Simulation summary

Crystal & Symmetry & Method & Result & experiment \\
\hline
beryl (Al$_2$Be$_3$O$_{18}$Si$_6$) & - & vdW-DF2 & aggregate shear modulus 72.6 GPa; aggregate Young's modulus 190 GPa; isotropic Poisson ratio ν 0.306; C$_{11}$ 282 GPa; C$_{12}$ 115 GPa; C$_{13}$ 106 GPa & shear modulus 79.2 GPa (beryl, single crystal, 298 K), Poisson's ratio 0.309 (beryl, single crystal, 298 K, sample of density 2.698 g/cm3, Hill average from single-crystal elastic constants, ultrasonic pulse), C11 280 GPa (beryl, single crystal, adiabatic), C12 123.8 GPa (beryl, single crystal, 298 K), C13 118.5 GPa (hexagonal, single crystal, 298 K) \\
orthorhombic AlBO$_4$Pb & Pnma & r2SCANh & E$_{form}$ -2.55 eV atom⁻¹ & - \\